DFT-r2SCAN predicts that CoSc2RhTe2 (space group Pm) has an average Bader volume of Co of 16.0 Å^3, an average Bader volume of Sc of 11.3 Å^3, an average Bader volume of Rh of 21.3 Å^3 and an average Bader volume of Te of 28.4 Å^3.
r2SCAN+rVV10 predicts that K₂CeEr₂S₆ (space group C2/m) has a hole effective mass along [100] of 1.1 mₑ, a hole mass along the b-axis of 1.5 mₑ and a m_h* (⊥ ab plane) of 7.5 mₑ.